Fe2In3Y4 (P2/m) by r²SCAN -> net spin moment 0.34 μB per atom
MoReS6Sn (P3m1) by rev-vdW-DF2 -> net spin moment 0.08 μB per atom
CrRh4 (I4/m) by PBEsol+SOC -> net spin moment 0.31 μB per atom
TaMn2In (P4/mmm) by PBEsol+SOC -> net spin moment 0.68 μB per atom
α-O (C2/m), external pressure of 3 GPa by PBEsol+SOC -> net spin moment 1.00 μB per atom
PuCo3C (Pm-3m) by PBEsol+SOC (remark: doubtful) -> net spin moment 0.01 μB per atom
Co5Fe (Cmmm), at the lattice parameters of Cu5Fe by BLYP -> net spin moment 1.80 μB per atom
AuFePd4 (Pmmm), up-up-down-down spin configuration by LDA -> net spin moment 0.00 μB per atom